Crystal	Method	Shortest adsorbate-to-substrate C–Ru bond distance [Å]	Shortest adsorbate-to-substrate O–Ru bond distance [Å]	C–C bond length in the adsorbate [Å]	C–O bond length in the adsorbate [Å]
CC(O)O/Ru(10-15)	rev-vdW-DF2	2.03	2.04	1.48	1.32